Q: What does GGA-PBEsol give for α-CsReO4 (space group I41/amd) (at 2 GPa)?
A: The cell length a is 5.680 Å, the cell parameter along the c axis is 14.40 Å, the volumetric mass density is 5.479 g/cm³, the minimum first-shell coordination distance d_min of Cs is 2.977 Å, the maximum first-shell Cs–neighbour separation r_max is 2.977 Å and the volume change is -8.527 %.
When CsReO4 (orthorhombic H0_4, Pnma) at ambient pressure is measured, the density is 4.99 g/cm³.

Task: estimate the HSE06+D3 result for monoclinic C₇F₅N (space group Pc, #7).
Answer: cell length a 3.801 Å, lattice constant b 6.510 Å, cell parameter along the c axis 13.99 Å, volumetric mass density 1.859 g/cm³, mean nearest-neighbour distance 1.303 Å and β (conventional cell) 94.56 deg

Task: estimate the r²SCAN result for In2B2Al3As7 (space group R3m) (-1% biaxial strain in the (0001) plane).
Answer: cell length a 3.897 Å, cell parameter along the c axis 68.75 Å, volumetric mass density 4.720 g/cm³, mean nearest-neighbour distance 2.321 Å, minimum first-shell coordination distance d_min of B 2.055 Å and maximum first-shell B–neighbour separation r_max 2.079 Å

Task: estimate the HSE result for trigonal AgScSe₂ (space group P3m1, #156).
Answer: cell length a 3.955 Å, cell parameter along the c axis 7.082 Å, volumetric mass density 5.380 g/cm³, mean nearest-neighbour distance 2.641 Å and minimum nearest-neighbour distance for Ag 2.560 Å
Measurements on AgScSe2 (orthorhombic, AgErSe2 type, P212121) find a density of 5.33 g/cm³ (X-ray density).